Computed values

Compound, Symmetry, Functional, Remark, n(589 nm) with excitonic effects, lab value
SrHfO3 (strontium hafnate), No. 63, HSE06+BSE, -, 1.804, -
Al4PbBaS8, No. 89, HSE06+BSE, -, 2.513, -
AuBO2, C2/c, HSE06+BSE, -, 2.194, -
Zn3BeS4, No. 42, HSE06+BSE, -, 2.602, -
MgCa3F8, No. 71, HSE06+BSE, -, 1.460, -
HfSnO4, Pnc2, HSE06+BSE, -, 2.088, -
Y2Sr2O5, No. 12, HSE06+BSE, -, 2.042, -
SbAlO3, No. 160, HSE06+BSE, -, 2.390, -
LaAlO3 (lanthanum aluminate), No. 74, HSE06+BSE, -, 2.145, "LaAlO3 (phase not stated): refractive index = 4.98 (at 299792 nm, at 1 THz)"
LiAlSe2, I-42d, G0W0+BSE, -, 2.360, -
BaPb2Zr3O9, C2, HSE06+BSE, -, 2.453, -
MnAl2O4 spinel, Fd-3m, HSE06+BSE, not the ground state, 1.784, "refractive index = 1.848 (spinel, at 589 nm)"
Sn2CaSr3O8, No. 38, HSE06+BSE, -, 2.034, -
GaN (gallium nitride), No. 187, HSE06+BSE, -, 2.553, "GaN (hexagonal, P63mc): refractive index = 2.4"
Ba2GeO4, Ama2, HSE06+BSE, -, 1.893, "Ba2GeO4 (orthorhombic, Pnma): refractive index = 1.87 (at 589 nm, greatest principal value)"
AlGaZnO4, No. 74, G0W0+BSE, -, 1.881, -
GaAlY2O6, No. 14, HSE06+BSE, -, 2.060, -
spinel magnesium gallate, No. 227, G0W0+BSE, -, 1.904, "refractive index = 1.869 (spinel, single crystal, at 800 nm, ellipsometry)"
Mg4SiGeO8, F-43m, HSE06+BSE, -, 1.785, -
Ga5BN6, P-62m, HSE06+BSE, -, 2.442, -
ilmenite-type MgGeO3, R-3, G0W0+BSE, -, 1.878, "MgGeO3 (phase not stated): refractive index = 1.741 (at 589 nm, least principal value)"
YAl3N4, Pm-3m, HSE06+BSE, -, 2.571, -
SnMg4Ge3N8, No. 1, HSE06+BSE, -, 2.308, -
BaAl2O4, C2, HSE06+BSE, -, 1.803, BaAl2O4 (P63): refractive index = 1.683 (at 589 nm)